{"formula": "Zn_Al or Zn_In at the In0.5Al0.5As/InP(001) interface", "case": "1.43×10¹⁴ cm⁻²", "xc": "r²SCAN", "segregation energy (from the interior of InP) [eV]": -0.08, "segregation energy (from the interior of In0.5Al0.5As) [eV]": -0.01, "partition energy (inside In0.5Al0.5As less inside InP) [eV]": -0.07}
{"formula": "Pt_Co at the CoSi2(110)/Si(110) interface", "case": "1.59×10¹⁴ cm⁻²", "xc": "HSE", "remark": "the contact is strongly strained; an idealized interface; the same calculation in r2SCAN failed its lab check", "segregation energy (from the interior of CoSi2) [eV]": -0.06}
{"formula": "La-for-Ni substitution at the NiSi0.5Ge0.5(010)/Si0.5Ge0.5(001) interface", "case": "0.81×10¹⁴ cm⁻²", "xc": "r²SCAN", "remark": "another sort of site lies lower; a nearly equal site gives another shift; an idealized interface; this method failed its lab check", "segregation energy (from the interior of NiSi0.5Ge0.5) [eV]": -2.20, "shift of the electron barrier (doped less clean) [eV]": 0.00}
{"formula": "Sn_Ge at the GaAs/Ge(110) heterointerface", "case": "1.46×10¹⁴ cm⁻²", "xc": "r²SCAN", "segregation energy (from the interior of Ge) [eV]": -0.10, "shift of the band offsets (GaAs less Ge) [eV]": 0.01}
{"formula": "Sb_Si at the CoSi2/Si(001) interface with 0.5 ML Co", "case": "1.69×10¹⁴ cm⁻²", "xc": "r²SCAN", "remark": "the contact is strongly strained; the reference site may not be converged; an idealized interface; this method failed its lab check", "segregation energy (from the interior of Si) [eV]": -0.90, "segregation energy (from the interior of CoSi2) [eV]": -1.31, "partition energy (inside CoSi2 less inside Si) [eV]": 0.41}
{"formula": "Ga_Ge at the GeO2/Ge(001) heterointerface", "case": "1.55×10¹⁴ cm⁻²", "xc": "HSE", "remark": "an idealized interface; this method failed its lab check", "segregation energy (from the interior of Ge) [eV]": -0.22}
{"formula": "Bi in place of Ge or Si at the interface of Si0.5Ge0.5 on Si(001)", "case": "0.84×10¹⁴ per cm²", "xc": "r²SCAN", "remark": "the alloy is an ordered stand-in", "segregation energy (from the interior of Si) [eV]": 0.00, "segregation energy (from the interior of Si0.5Ge0.5) [eV]": -0.04}
{"formula": "As in place of Si at the interface of C54-TiSi2(311) on Si(111)", "case": "1.3×10¹⁴ per cm²", "xc": "HSE", "remark": "the contact is strongly strained; an idealized interface; the same calculation in r2SCAN failed its lab check", "segregation energy (from the interior of Si) [eV]": -0.89, "segregation energy (from the interior of C54-TiSi2) [eV]": -0.20, "partition energy (inside C54-TiSi2 less inside Si) [eV]": -0.69}
{"formula": "Pt_Ti at the TiN(001)/Si(001) interface", "case": "1.35×10¹⁴ cm⁻²", "xc": "HSE", "remark": "the contact is strongly strained; an idealized interface; the same calculation in r2SCAN failed its lab check", "segregation energy (from the interior of TiN) [eV]": -4.35}
{"formula": "SiO2/Si(110) abrupt interface with Sb substituted for Si", "case": "1.59×10¹⁴ cm⁻²", "xc": "HSE", "remark": "a nearly equal site gives another shift; an idealized interface; this method failed its lab check", "segregation energy (from the interior of Si) [eV]": 0.01}
{"formula": "Sn in place of Ge or Si at the interface of SiO2 on Si0.5Ge0.5(001)", "case": "1.62×10¹⁴ per cm²", "xc": "HSE", "remark": "an idealized interface; this method failed its lab check", "segregation energy (from the interior of Si0.5Ge0.5) [eV]": -0.12, "potential step from the dopant (rise of SiO2's bands against Si0.5Ge0.5's) [eV]": -0.01}
{"formula": "F interstitial at the interface between TiN(111) and 4H-SiC(0001)", "case": "3.05×10¹⁴ cm⁻²", "xc": "HSE", "remark": "the contact is strongly strained; the reference site may not be converged; an idealized interface; the same calculation in r2SCAN failed its lab check on Si and Ge", "segregation energy (from the interior of 4H-SiC) [eV]": -1.98, "segregation energy (from the interior of TiN) [eV]": -1.38, "partition energy (inside TiN less inside 4H-SiC) [eV]": -0.60}
{"formula": "indium occupying Ge or Si lattice sites at the interface of Si0.75Ge0.25 on (001)-oriented silicon", "case": "1.69×10¹⁴ cm⁻²", "xc": "r²SCAN", "remark": "the alloy is an ordered stand-in", "segregation energy (from the interior of Si) [eV]": -0.15, "segregation energy (from the interior of Si0.75Ge0.25) [eV]": 0.05, "partition energy (inside Si0.75Ge0.25 less inside Si) [eV]": -0.20}
{"formula": "(010)-oriented NiGe contact on (001)-oriented germanium, with carbon substituted for germanium at the interface", "case": "0.78×10¹⁴ cm⁻²", "xc": "r²SCAN", "remark": "an idealized interface; this method failed its lab check", "segregation energy (from the interior of Ge) [eV]": -0.78, "segregation energy (from the interior of NiGe) [eV]": -1.07}
{"formula": "P_Si at the CaF2/Si(111) heterointerface", "case": "0.49×10¹⁴ cm⁻²", "xc": "r²SCAN", "remark": "an idealized interface; this method failed its lab check", "segregation energy (from the interior of Si) [eV]": -0.32}
{"formula": "CoSi2(001)/Si(001) contact with a half-monolayer Co interface layer and Zr dopant on the interfacial Co site", "case": "1.69×10¹⁴ cm⁻²", "xc": "r²SCAN", "remark": "another sort of site lies lower; the contact is strongly strained; a lone dopant may differ; an idealized interface; this method failed its lab check", "segregation energy (from the interior of CoSi2) [eV]": -2.17}
{"formula": "SiO2/Si(001) graded interface with Ge substituted for Si", "case": "0.42×10¹⁴ cm⁻²", "xc": "r²SCAN", "remark": "an idealized interface; this method failed its lab check", "segregation energy (from the interior of Si) [eV]": -0.07, "potential step from the dopant (rise of SiO2's bands against Si's) [eV]": -0.01}
{"formula": "Mo in place of Ti at the interface of C49-TiSi2(010) on Si0.5Ge0.5(001)", "case": "1.62×10¹⁴ per cm²", "xc": "HSE", "remark": "an idealized interface; the same calculation in r2SCAN failed its lab check", "segregation energy (from the interior of C49-TiSi2) [eV]": -0.83, "shift of the electron barrier (doped less clean) [eV]": -0.05}
{"formula": "substitutional Te on the Ge/Si site at the CoSi2(001)/Si0.5Ge0.5(001) interface", "case": "1.62×10¹⁴ cm⁻²", "xc": "HSE", "remark": "the contact is strongly strained; a lone dopant may differ; an idealized interface; the same calculation in r2SCAN failed its lab check", "segregation energy (from the interior of Si0.5Ge0.5) [eV]": -1.19, "segregation energy (from the interior of CoSi2) [eV]": -0.63}
{"formula": "As in place of Ge or Si at the interface of Si on Si0.75Ge0.25(001)", "case": "1.66×10¹⁴ per cm²", "xc": "r²SCAN", "remark": "the alloy is an ordered stand-in", "segregation energy (from the interior of Si0.75Ge0.25) [eV]": -0.01, "segregation energy (from the interior of Si) [eV]": -0.01, "partition energy (inside Si less inside Si0.75Ge0.25) [eV]": 0.00}
{"formula": "lead occupying Ge or Si lattice sites at the interface of Si0.75Ge0.25 on (110)-oriented silicon", "case": "1.19×10¹⁴ cm⁻²", "xc": "r²SCAN", "remark": "the alloy is an ordered stand-in", "segregation energy (from the interior of Si) [eV]": -0.02, "segregation energy (from the interior of Si0.75Ge0.25) [eV]": -0.03, "partition energy (inside Si0.75Ge0.25 less inside Si) [eV]": 0.01, "shift of the band offsets (Si0.75Ge0.25 less Si) [eV]": 0.00}
{"formula": "(0001)-oriented Ti5Si3 contact on (111)-oriented silicon, with germanium substituted for silicon at the interface", "case": "1.95×10¹⁴ cm⁻²", "xc": "HSE", "remark": "another sort of site lies lower; the contact is strongly strained; an idealized interface; the same calculation in r2SCAN failed its lab check", "segregation energy (from the interior of Si) [eV]": -0.11, "segregation energy (from the interior of Ti5Si3) [eV]": -0.15, "partition energy (inside Ti5Si3 less inside Si) [eV]": 0.04}
{"formula": "F as an interstitial at the interface of In0.5Al0.5As on In0.5Ga0.5As(001)", "case": "1.44×10¹⁴ per cm²", "xc": "HSE", "segregation energy (from the interior of In0.5Ga0.5As) [eV]": -0.74, "segregation energy (from the interior of In0.5Al0.5As) [eV]": -0.05, "partition energy (inside In0.5Al0.5As less inside In0.5Ga0.5As) [eV]": -0.68}
{"formula": "Pd in place of Ti at the interface of TiSi(010) on Si(110)", "case": "1.59×10¹⁴ per cm²", "xc": "r²SCAN", "remark": "another sort of site lies lower; a nearly equal site gives another shift; the contact is strongly strained; an idealized interface; this method failed its lab check", "segregation energy (from the interior of TiSi) [eV]": -0.75}
{"formula": "B substituting for Si at the Pt2Si(001)/Si(001) interface", "case": "1.69×10¹⁴ cm⁻²", "xc": "HSE", "remark": "the contact is strongly strained; the reference site may not be converged; an idealized interface; the same calculation in r2SCAN failed its lab check", "segregation energy (from the interior of Si) [eV]": -0.57, "segregation energy (from the interior of Pt2Si) [eV]": -1.28, "partition energy (inside Pt2Si less inside Si) [eV]": 0.72}
{"formula": "Si_Ga or Si_In at the In0.25Ga0.75As/GaAs(001) interface", "case": "1.56×10¹⁴ cm⁻²", "xc": "r²SCAN", "segregation energy (from the interior of GaAs) [eV]": -0.06, "segregation energy (from the interior of In0.25Ga0.75As) [eV]": 0.03, "partition energy (inside In0.25Ga0.75As less inside GaAs) [eV]": -0.09}
{"formula": "Te in place of As at the interface of Al0.25Ga0.75As on GaAs(001)", "case": "0.78×10¹⁴ per cm²", "xc": "r²SCAN", "segregation energy (from the interior of GaAs) [eV]": 0.01, "segregation energy (from the interior of Al0.25Ga0.75As) [eV]": -0.03}
{"formula": "S_Ge at the GaAs/Ge(110) heterointerface", "case": "1.46×10¹⁴ cm⁻²", "xc": "r²SCAN", "remark": "another sort of site lies lower", "segregation energy (from the interior of Ge) [eV]": -0.49, "shift of the band offsets (GaAs less Ge) [eV]": 0.40}
{"formula": "(110)-oriented WSi2 contact on (001)-oriented silicon, with boron substituted for silicon at the interface", "case": "1.12×10¹⁴ cm⁻²", "xc": "HSE", "remark": "the reference site may not be converged; an idealized interface; the same calculation in r2SCAN failed its lab check", "segregation energy (from the interior of Si) [eV]": -1.35, "segregation energy (from the interior of WSi2) [eV]": -1.79, "partition energy (inside WSi2 less inside Si) [eV]": 0.44}
{"formula": "(100)-oriented NiSi contact on (111)-oriented silicon, with aluminum substituted for silicon at the interface", "case": "1.3×10¹⁴ cm⁻²", "xc": "r²SCAN", "remark": "the contact is strongly strained; the reference site may not be converged; an idealized interface; this method failed its lab check", "segregation energy (from the interior of Si) [eV]": -1.54, "segregation energy (from the interior of NiSi) [eV]": -0.41, "partition energy (inside NiSi less inside Si) [eV]": -1.13}
{"formula": "Cl interstitial at the interface between Si0.5Ge0.5 and the Si(110) substrate", "case": "1.19×10¹⁴ cm⁻²", "xc": "r²SCAN", "remark": "the alloy is an ordered stand-in", "segregation energy (from the interior of Si) [eV]": -0.19, "segregation energy (from the interior of Si0.5Ge0.5) [eV]": 0.02, "partition energy (inside Si0.5Ge0.5 less inside Si) [eV]": -0.21}
{"formula": "(0001)-oriented Y3Ge5 contact on (111)-oriented germanium, with silicon substituted for germanium at the interface", "case": "1.2×10¹⁴ cm⁻²", "xc": "HSE", "remark": "an idealized interface; the same calculation in r2SCAN failed its lab check", "segregation energy (from the interior of Ge) [eV]": -0.01, "segregation energy (from the interior of Y3Ge5) [eV]": -0.01, "partition energy (inside Y3Ge5 less inside Ge) [eV]": 0.00}